## Ag₂CuAsO₄ [P1]
SevenNet-0 (machine-learned potential) results
bulk modulus B: 61 GPa

## SrCa2P2 [P-3m1]
HSE06 hybrid DFT results
theoretical energy gap: 2.34 eV

## MgZn2O3 [I4/mmm], +1.6% biaxial strain in the (001) plane
PET-MAD-S 1.6 (machine-learned potential) results
strain energy Es: 3.889 meV atom⁻¹
mean in-plane stress σ∥ (positive = tensile): 3.898 GPa

## Nb2GaC MAX phase [P63/mmc]
WC results
density of states N(E) averaged over approximately EF ± 0.2 eV: 0.426 states/eV per atom

## Ga2BiSbS4 [P2]
DFT (PBEsol) results
remark: doubtful: the cell and its end members may not have kept one structure
formation energy referenced to the P2/c phases of GaBiS₂ and GaSbS₂: -0.919 meV atom⁻¹

## Cu₃AuSb₈ [C2/m]
SevenNet-0 (machine-learned potential) results
remark: doubtful: it relaxed to a cell whose proportions differ from the given one's by over 8%
Debye temperature ΘD from the average sound velocity: 142.9 K

## CdBe₅S₅Se [P3m1]
r2SCAN+D3(BJ) results
remark: doubtful: it includes the strain energy of another functional's geometry
ΔEf: -1.07 eV per atom

## ZrTi₂SnS₈ [P2/m], +0.75% biaxial strain in the (001) plane
HSE06+D3(BJ) results
theoretical energy gap: 0.67 eV